DFT results

Compound & Symmetry & Theory & Cell volume per atom [Å3/atom] \\
\hline
O4 Ru1 W1 & I41md & DFT-PBEsol & 10.8 \\
Cu3 In2 Sb1 & P4/mmm & DFT-r2SCAN & 17.8 \\